RhAl in No. 221, γ-line for a rigid shift of 1/2[11-1] on the (112) plane
functional: LDA on r²SCAN geometries
remark: not checked against measurements
fault energy after the whole slip (relaxed only along the normal): 1570 mJ/m²

RuSi in No. 221, γ-line for a rigid shift of 1/2[11-1] on the (112) plane
functional: RPBE on r²SCAN geometries
remark: not checked against measurements
fault energy after the whole slip (relaxed only along the normal): 1666 mJ/m²